Computed values

## reaction Co(tmeda)* → Co(CH3N(CH2)CH2CH2N(CH3)CH3)* + H* on Si-terminated CoSi2(111), tmeda: tetramethylethylenediamine
rev-vdW-DF2 results
remark: this method missed its lab check
activation barrier relative to the adsorbed reactant: 1.20 eV

## free pair of neutral bromine and lead atoms, lowest electronic state found, head-on collision, by centre-of-mass energy
scalar-relativistic Hartree-Fock results
remark: not checked against measurements
minimum internuclear distance at a collision energy of 300 eV: 0.967 Å
minimum internuclear distance at a collision energy of 1000 eV: 0.716 Å
minimum internuclear distance at a collision energy of 3000 eV: 0.520 Å

## alpha-quartz silicon(IV) oxide in P3_221, (C_{O} + F_{i}) complex, charge -1, C1 symmetry, local vibrational mode: the only one, shared by the defect's F and C, in a phonon gap
PBEsol at r2SCAN's lattice results
remark: its lab check passed, but had no case like this
harmonic wavenumber ν̃: 989 1/cm

## [VF(H2O)5]⁺ in aqueous solution, octahedral, quartet
B3LYP-D4/C-PCM with no outer waters results
V-F distance: 2.000 Å
r_min(V–O_water): 2.178 Å
longest V–OH2 bond length: 2.191 Å